r2SCAN+rVV10 gives Li2O/Nb2O5-doped TeO2 glass (10 mol% Li2O and 10 mol% Nb2O5) (remark: a learned potential made the glass) a harmonic heat capacity (500 K) of 0.484 J/(g K) and a harmonic heat capacity (600 K) of 0.499 J/(g K).
r2SCAN+rVV10 gives Si–N–O glass (52 at.% Si, 38 at.% N and 10 at.% O, mass density 2.454 g cm⁻³) (remark: a learned potential made the glass) a harmonic heat capacity (500 K) of 0.939 J/(g K) and a harmonic heat capacity (600 K) of 0.995 J/(g K).
DFT (r2SCAN) gives non-crystalline Fe–Cr–B (73 at.% Fe, 16 at.% Cr and 11 at.% B) (remark: a learned potential made the glass) a harmonic heat capacity (100 K) of 0.248 J/(g K), a harmonic heat capacity (150 K) of 0.341 J/(g K), a harmonic heat capacity (200 K) of 0.392 J/(g K), a harmonic heat capacity (250 K) of 0.422 J/(g K), a harmonic heat capacity (300 K) of 0.441 J/(g K) and a harmonic heat capacity (400 K) of 0.462 J/(g K).
r2SCAN+rVV10 predicts that Ge–Si–Te glass (23 at.% Ge, 37 at.% Si and 40 at.% Te) (remark: a learned potential made the glass) has a harmonic heat capacity (100 K) of 0.192 J/(g K), a harmonic heat capacity (150 K) of 0.236 J/(g K), a harmonic heat capacity (200 K) of 0.263 J/(g K), a harmonic heat capacity (250 K) of 0.280 J/(g K), a harmonic heat capacity (300 K) of 0.290 J/(g K) and a harmonic heat capacity (400 K) of 0.302 J/(g K).
DFT (r2SCAN) gives non-crystalline Co–Zr–B (69 at.% Co, 7 at.% Zr and 24 at.% B) (remark: a learned potential made the glass) a harmonic heat capacity (500 K) of 0.472 J/(g K) and a harmonic heat capacity (600 K) of 0.481 J/(g K).
r2SCAN+rVV10 predicts that SiBC glass (atomic ratio Si:B:C = 20:72:8, mass density 2.234 g cm⁻³) (remark: a learned potential made the glass) has a harmonic heat capacity (100 K) of 0.223 J/(g K), a harmonic heat capacity (150 K) of 0.445 J/(g K), a harmonic heat capacity (200 K) of 0.661 J/(g K), a harmonic heat capacity (250 K) of 0.850 J/(g K), a harmonic heat capacity (300 K) of 1.01 J/(g K) and a harmonic heat capacity (400 K) of 1.23 J/(g K).
r2SCAN+rVV10 gives amorphous Al50Si38Zr12 oxide (remark: a learned potential made the glass) a harmonic heat capacity (100 K) of 0.225 J/(g K), a harmonic heat capacity (150 K) of 0.374 J/(g K), a harmonic heat capacity (200 K) of 0.501 J/(g K), a harmonic heat capacity (250 K) of 0.606 J/(g K), a harmonic heat capacity (300 K) of 0.690 J/(g K) and a harmonic heat capacity (400 K) of 0.811 J/(g K).
DFT (r2SCAN) gives Co–Si–B glass (58 at.% Co, 18 at.% Si and 24 at.% B) (remark: a learned potential made the glass) a harmonic heat capacity (100 K) of 0.217 J/(g K), a harmonic heat capacity (150 K) of 0.330 J/(g K), a harmonic heat capacity (200 K) of 0.405 J/(g K), a harmonic heat capacity (250 K) of 0.455 J/(g K), a harmonic heat capacity (300 K) of 0.489 J/(g K) and a harmonic heat capacity (400 K) of 0.529 J/(g K).
r2SCAN+rVV10 gives Ge–As–Se glass (11 at.% Ge, 23 at.% As and 66 at.% Se) (remark: a learned potential made the glass) a harmonic heat capacity (500 K) of 0.316 J/(g K) and a harmonic heat capacity (600 K) of 0.318 J/(g K).
r2SCAN+rVV10 gives amorphous Hf60Al16Zr16Ta8 oxide (remark: a learned potential made the glass) a harmonic heat capacity (100 K) of 0.127 J/(g K), a harmonic heat capacity (150 K) of 0.194 J/(g K), a harmonic heat capacity (200 K) of 0.247 J/(g K), a harmonic heat capacity (250 K) of 0.288 J/(g K), a harmonic heat capacity (300 K) of 0.318 J/(g K) and a harmonic heat capacity (400 K) of 0.357 J/(g K).
r2SCAN+rVV10 predicts that Al-Ca-O-N glass (cation ratio Al:Ca = 80:20, N/(N+O) = 0.05) (remark: a learned potential made the glass) has a harmonic heat capacity (100 K) of 0.251 J/(g K), a harmonic heat capacity (150 K) of 0.420 J/(g K), a harmonic heat capacity (200 K) of 0.563 J/(g K), a harmonic heat capacity (250 K) of 0.679 J/(g K), a harmonic heat capacity (300 K) of 0.770 J/(g K) and a harmonic heat capacity (400 K) of 0.895 J/(g K).
r2SCAN+rVV10 gives amorphous Si60B22Al18 oxide (remark: a learned potential made the glass; the cells have voids) a harmonic heat capacity (100 K) of 0.278 J/(g K), a harmonic heat capacity (150 K) of 0.432 J/(g K), a harmonic heat capacity (200 K) of 0.563 J/(g K), a harmonic heat capacity (250 K) of 0.675 J/(g K), a harmonic heat capacity (300 K) of 0.770 J/(g K) and a harmonic heat capacity (400 K) of 0.916 J/(g K).
r2SCAN+rVV10 gives SiSrAlOx glass (Si:Sr:Al = 64:29:7) (remark: a learned potential made the glass) a harmonic heat capacity (100 K) of 0.253 J/(g K), a harmonic heat capacity (150 K) of 0.370 J/(g K), a harmonic heat capacity (200 K) of 0.464 J/(g K), a harmonic heat capacity (250 K) of 0.541 J/(g K), a harmonic heat capacity (300 K) of 0.604 J/(g K) and a harmonic heat capacity (400 K) of 0.697 J/(g K).
r2SCAN+rVV10 gives amorphous Zr64Ta36 oxide (remark: a learned potential made the glass) a harmonic heat capacity (100 K) of 0.150 J/(g K), a harmonic heat capacity (150 K) of 0.231 J/(g K), a harmonic heat capacity (200 K) of 0.294 J/(g K), a harmonic heat capacity (250 K) of 0.341 J/(g K), a harmonic heat capacity (300 K) of 0.376 J/(g K) and a harmonic heat capacity (400 K) of 0.420 J/(g K).
r2SCAN+rVV10 predicts that amorphous Ti85Te15 oxide (remark: a learned potential made the glass) has a harmonic heat capacity (100 K) of 0.222 J/(g K), a harmonic heat capacity (150 K) of 0.353 J/(g K), a harmonic heat capacity (200 K) of 0.459 J/(g K), a harmonic heat capacity (250 K) of 0.538 J/(g K), a harmonic heat capacity (300 K) of 0.597 J/(g K) and a harmonic heat capacity (400 K) of 0.673 J/(g K).
r2SCAN+rVV10 gives zirconium silicon hafnium oxide glass (Si/(Zr+Si+Hf) = 0.25, Hf/(Zr+Si+Hf) = 0.06) (remark: a learned potential made the glass) a harmonic heat capacity (500 K) of 0.575 J/(g K) and a harmonic heat capacity (600 K) of 0.599 J/(g K).